Calculated properties

r2SCAN+rVV10 gives Al1 Pb2 Zr5 (101) [I4/mcm, tetragonal] (12.3 Å film) an E_vac − E_F of 3.67 eV. GAM predicts that the Br_Te defect (next to 3 Hf) in a sheet of Hf3 Se6 Sn1 Te2 (1 in 6) (remark: doubtful) has an E_vac − E_F of 5.08 eV.